Computed values

crystal & space group & system & functional & lowest q = 0 optical phonon frequency ν_opt (minus sign if imaginary) [cm^-1] \\
\hline
LuSbSe & I4/mmm, No. 139 & in the ScSbSe lattice & SevenNet-0 (machine-learned potential) & 41.42 \\
D022 vanadium trialuminide & I4/mmm, No. 139 & - & PET-OMat-S (machine-learned potential) & 221.3 \\